Nb₃Si₂ (space group P4/mbm); optB88-vdW (remark: doubtful: the average over energy may be far from the value at the Fermi level itself, and can even change the other way); density of states within about 0.4 eV of the Fermi level: 0.596 states/eV per atom
TiZrSe₃Te (space group P3m1), substitutional hafnium on the titanium site, site fraction 1/4; TASK (remark: doubtful); density of states within about 0.4 eV of the Fermi level: 0.204 states/eV per atom
Zr2NbPt9 (space group P4/mmm); TASK (remark: doubtful: the average over energy may be far from the value at the Fermi level itself, and can even change the other way); density of states within about 0.4 eV of the Fermi level: 0.602 states/eV per atom
Sn₂AuCuU₂ (space group P6̄m2), substitutional gallium on the tin site (next to 2 Au, 3 Cu and 6 U), 25% Ga doping; MS-B86bl; density of states within about 0.4 eV of the Fermi level: 1.276 states/eV per atom; spin polarisation near the Fermi level: 44.96 %; net spin moment of the cell: 10.3 μB; largest spin moment on one atom: 2.363 μB